Computed values

HSE predicts that ordered AlP0.8Sb0.2 (Cm, no. 8) has a theoretical largest gap near EF of 0.572 eV and a theoretical ε(lowest unoccupied) − ε(highest occupied) of 0.572 eV.

DD-r2SCANH gives a neutral Al monovacancy (site 1 of 2) in ordered Ga0.25Al0.75Sb (Pmm2, no. 25) (supercell of 32 atoms) (remark: doubtful: the moment doesn't fit the electron count, so bands are partly filled on this k-mesh) a theoretical largest gap near EF of 0.753 eV, a theoretical ε(lowest unoccupied) − ε(highest occupied) of 0.000 eV, a net μ_spin per cell of 0.750 μ_B and a maximum spin magnetic moment on a single atom of 0.236 μ_B.